Calculated properties

polar orthorhombic (Pca21) ZrO2 with Sc on 6.25% of the cation sites and compensating vacancies on 1.56% of the O sites, (001) film at 0% biaxial strain, one quasi-random Zr30Sc2O63 cell, uniform polarization reversal with the polar and spacer layers swapping roles by r2SCAN (remark: the same calculation in r2SCAN+rVV10 missed its lab check; real films switch at far lower fields) => ideal coercive field from the steepest point of the switching energy profile, forward 8.1 MV/cm, theoretical intrinsic coercivity from the steepest slope of the polarization-reversal path, backward 6.5 MV/cm
vacancy-compensated Mg-doped Pca2₁ Hf0.5Zr0.5O2, Mg on 3.12% of cation sites and vacancies on 1.56% of O sites, (111) layer under equibiaxial strain of -3%, one Zr16Hf15MgO63 special quasi-random cell, domain-wall-free switching with interchange of spacer and polar sublayers by LDA (remark: the same calculation in r2SCAN+rVV10 missed its lab check; real films switch at far lower fields) => ideal coercive field from the steepest point of the switching energy profile, forward 10.0 MV/cm, theoretical intrinsic coercivity from the steepest slope of the polarization-reversal path, backward 6.8 MV/cm